We ran r²SCAN on RbNa3Mg4F12 [R3] and found that its static k value is 9.9. When Al2Pt2Th [I4/mmm] (wavelength: 633, thickness: 10) is calculated with PBE, the CIELAB chroma is 8, the solar absorptance of a flat surface is 38 %, the luminous transmittance in daylight (10 nm film) is 36 %, the spectral bandwidth of optical hyperbolicity is 0.00 eV and the reflectance contrast between polarisations at 633 nm is 3 points. When Bi12PoO20 [I23] is calculated with r²SCAN, the conduction-band density of states effective mass is 1.37 m₀, the m*_e along the lightest axis is 0.67 m₀, the largest principal value of the conduction-band effective mass tensor is 0.67 m₀, the energy separation to the next conduction band at the CBM is 0.00 eV, the hole DOS mass is 17.86 m₀ and the minimum eigenvalue of the hole effective-mass tensor is 22.60 m₀. We ran r²SCAN on AlScBr6 [C2] and found that its average volume per atom is 30.5 Å³ per atom.